First-principles data

According to HSE06+D3(BJ), a tantalum substitutional on niobium (Ta$_{\mathrm{Nb}}$) (site 1 of 2) in triclinic NbS$_{3}$ (1 in 8) has a ΔE$_{sub}$ of 0.14 eV.